Simulation summary

1. amorphous InGaZnO<sub>4</sub> (a-InGaZnO<sub>4</sub>), O atom (bonded to 2 Ga and 1 Zn; 3.92 Å from the defect) at an O vacancy (charge +2; the missing O was bonded to 2 In and 1 Ga; nearest metals In at 2.3 Å, Ga at 2.9 Å, In at 3.0 Å, Ga at 3.7 Å and Ga at 3.8 Å): LAK on r²SCAN geometries (remark: such values missed their lab check; a learned potential made the glass) quadrupole coupling C_Q of ¹⁷O 5.21 MHz
2. non-crystalline In–Ga–Zn oxide with [In]:[Ga]:[Zn] = 1:1:4, O atom (bonded to 1 In and 2 Ga; 2.89 Å from the defect) at an O vacancy (charge 0; the missing O was bonded to 1 In, 1 Ga and 1 Zn; nearest metals Ga at 1.4 Å, In at 1.8 Å, Zn at 2.5 Å, In at 3.5 Å and In at 3.5 Å): HSE06 on r²SCAN geometries (remark: such values missed their lab check; a learned potential made the glass) quadrupole coupling C_Q of ¹⁷O 4.18 MHz
3. non-crystalline In–Ga–Zn oxide with [In]:[Ga]:[Zn] = 2:2:1, O atom (bonded to 3 In and 1 Zn; 2.64 Å from the defect) at interstitial H (charge -1; as H on metal; nearest metals Zn at 1.6 Å, In at 2.1 Å, Ga at 2.7 Å, In at 2.8 Å and In at 3.3 Å): r2SCAN meta-GGA (remark: such values missed their lab check; a learned potential made the glass; usually not the lowest form at this charge; includes a lasting rearrangement of the glass) quadrupole coupling C_Q of ¹⁷O -2.52 MHz, field-gradient asymmetry η 0.47
4. amorphous In-Zn mixed oxide with a molar In-to-Zn ratio of 1:3, O atom (bonded to 1 In and 2 Zn at 1.89 to 2.10 Å), pristine, quenched model 2: r2SCAN meta-GGA (remark: such values missed their lab check; a learned potential made the glass) quadrupole coupling C_Q of ¹⁷O 4.88 MHz, field-gradient asymmetry η 0.41
5. amorphous Ga<sub>2</sub>O<sub>3</sub> (a-Ga<sub>2</sub>O<sub>3</sub>), O atom (neighbours Ga at 1.90 Å (which has 4 O), Ga at 1.91 Å (4 O), Ga at 1.96 Å (5 O); 2.48 Å from the defect) at an O vacancy (charge +2; the missing O was bonded to 3 Ga; nearest metals Ga at 2.3 Å, Ga at 2.4 Å, Ga at 2.7 Å, Ga at 3.0 Å and Ga at 3.3 Å): HSE06 on r²SCAN geometries (remark: such values missed their lab check; a learned potential made the glass) quadrupole coupling C_Q of ¹⁷O 7.75 MHz, field-gradient asymmetry η 0.17
6. non-crystalline In–Ga–Zn oxide with [In]:[Ga]:[Zn] = 10:1:1, O atom (bonded to 3 In and 1 Zn; 3.27 Å from the defect) at an O vacancy holding two H (charge +2; as one H on metal and a hydroxyl; the missing O was bonded to 2 In, 1 Ga and 1 Zn; nearest metals In at 2.1 Å, Zn at 2.2 Å, In at 2.2 Å, Ga at 2.4 Å and Ga at 3.7 Å): r2SCAN meta-GGA (remark: such values missed their lab check; a learned potential made the glass) quadrupole coupling C_Q of ¹⁷O -1.72 MHz, field-gradient asymmetry η 0.22
7. non-crystalline In–Ga–Zn oxide with [In]:[Ga]:[Zn] = 1:3:2, O atom (bonded to 1 In and 2 Ga at 1.83 to 2.30 Å), pristine, quenched model 3: HSE06 on r²SCAN geometries (remark: such values missed their lab check; a learned potential made the glass) quadrupole coupling C_Q of ¹⁷O -2.87 MHz
8. amorphous Ga-Zn mixed oxide with a molar Ga-to-Zn ratio of 1:1, O atom (bonded to 1 Ga and 3 Zn at 1.89 to 2.13 Å), pristine, quenched model 1: r²SCAN with semicore states (remark: such values missed their lab check; a learned potential made the glass) quadrupole coupling C_Q of ¹⁷O -2.43 MHz
9. amorphous In-Ga-Zn oxide (In:Ga:Zn = 2:1:1), O atom (bonded to 1 In and 2 Ga; 3.46 Å from the defect) at an O vacancy (charge 0; the missing O was bonded to 3 In and 1 Ga; nearest metals In at 1.8 Å, Ga at 1.9 Å, In at 2.6 Å, In at 3.4 Å and In at 3.6 Å): LAK on r²SCAN geometries (remark: such values missed their lab check; a learned potential made the glass) quadrupole coupling C_Q of ¹⁷O 5.34 MHz
10. amorphous In-Ga mixed oxide with a molar In-to-Ga ratio of 3:1, O atom (bonded to 4 In; 2.87 Å from the defect) at an O vacancy holding one H (charge +1; as H on metal; the missing O was bonded to 4 In; nearest metals In at 2.1 Å, In at 2.2 Å, In at 2.3 Å, In at 3.0 Å and Ga at 3.3 Å): HSE06 on r²SCAN geometries (remark: such values missed their lab check; a learned potential made the glass) quadrupole coupling C_Q of ¹⁷O 2.88 MHz
11. non-crystalline In–Ga–Zn oxide with [In]:[Ga]:[Zn] = 3:1:1, O atom (bonded to 4 In; 2.89 Å from the defect) at an O vacancy holding two H (charge +2; as one H on metal and a hydroxyl; the missing O was bonded to 3 In and 1 Ga; nearest metals Ga at 1.7 Å, In at 2.3 Å, In at 2.6 Å, In at 2.9 Å and In at 3.3 Å): HSE06 on r²SCAN geometries (remark: such values missed their lab check; a learned potential made the glass) quadrupole coupling C_Q of ¹⁷O 2.11 MHz
12. non-crystalline In–Ga–Zn oxide with [In]:[Ga]:[Zn] = 2:3:1, O atom (bonded to 1 In and 2 Ga at 1.85 to 2.14 Å) (the lower in coupling of 2 such), pristine, quenched model 2: r²SCAN with semicore states (remark: such values missed their lab check; a learned potential made the glass) quadrupole coupling C_Q of ¹⁷O 3.46 MHz